r2SCAN shifted to the HSE06 gap predicts that monoclinic H1 O2 Pa1 Se1 [P21/m] has a calculated onset above band gap of 0.11 eV, an onset of direct absorption at 10 per μm of 1.58 eV, a direct absorption at 589 nm of 22 per μm and an efficiency of an ideal solar cell 0.5 μm thick by direct absorption of 29.8 %.

r2SCAN+rVV10 predicts that rhombohedral Ba4 I1 Pt2 [R-3m] has a unscreened plasma energy of free electrons of 2.37 eV, a least unscreened plasma energy over polarisations of 1.19 eV, a lowest plasmon of 5.09 eV, a plasmonic quality −ε1/ε2 at 633 nm of 0.21, a sunlight absorbed by an opaque piece of 62 % and a daylight through a 10 nm film of 74 %.

r²SCAN predicts that orthorhombic Ca1 In1 Zn10 [Pmmm] has a resistivity times mean free path along worst axis of 13.9 ×10⁻¹⁶ Ω m².

r2SCAN+U gives hexagonal Cd1 Cl9 Cu7 K1 O8 Se2 [P63/mmc] a mean Bader charge (K) of 0.88 e, a mean Bader charge (Cu) of 1.21 e, a mean Bader charge (Cd) of 1.23 e, a mean Bader charge (O) of -1.12 e, a mean Bader charge (Se) of 2.12 e and a mean Bader charge (Cl) of -0.65 e.